Computed values

crystal & symmetry & system & functional & result \\
\hline
wurtzite aluminum nitride & P6$_3$mc & Hf–Hf complex (Hf$_\text{Al}$–Hf$_\text{Al}$), charge +1, spin 1/2, about Cs symmetry, nucleus: Al with 4 N at 1.87 to 1.91 Å, 3.08 Å from the atom with the most spin & HSE06 & quadrupole coupling eQVzz/h of ²⁷Al -3.11 MHz; field-gradient asymmetry η 0.46; net spin on the atom (in its Voronoi cell) 0.077 electrons; net s spin on the atom (in its PAW sphere) -0.001 electrons; net p spin on the atom (in its PAW sphere) 0.006 electrons; net d spin on the atom (in its PAW sphere) 0.009 electrons \\
sapphire (alumina) & - & Ir at an interstitial site (Ir$_\text{i}$), charge +2, spin 1/2, about Ci symmetry, nucleus: Al with 6 O at 1.81 to 1.99 Å, 3.75 Å from the atom with the most spin, mean of 2 alike & DD-PBE0 on HSE06 geometries & quadrupole coupling eQVzz/h of ²⁷Al -4.97 MHz; net spin on the atom (in its Voronoi cell) 0.004 electrons \\